ωB97X-D3(BJ) gives the gas-phase reaction CH3CH2SH + cyclo[OSiH2OSiH2] → CH3CH2SSiH2OSiH2OH (second reactant: a molecular model of a siloxane ring of two Si; surface modeled: silica) a Si Hirshfeld charge (reaction site, product) of 0.38 e. ωB97X-D3(BJ) gives the gas-phase reaction HCl + cyclo[OSiH2OSiH2OSiH2] → HOSiH2OSiH2OSiH2Cl (second reactant: a molecular model of a siloxane ring of three Si; surface modeled: silica) a Si Hirshfeld charge (reaction site, product) of 0.44 e. ωB97X-D3(BJ) predicts that the gas-phase reaction HCl + Si(O)(OSiH3)2 → SiCl(OH)(OSiH3)2 (second reactant: a molecular model of a silanone, which is an Si=O; surface modeled: silica) has a Si Hirshfeld charge (reaction site, product) of 0.55 e. ωB97X-D3(BJ) predicts that the gas-phase reaction H2O + Si(O)(OSiH3)2 → Si(OH)2(OSiH3)2 (second reactant: a molecular model of a silanone, which is an Si=O; surface modeled: silica) has a Si Hirshfeld charge (reaction site, product) of 0.60 e.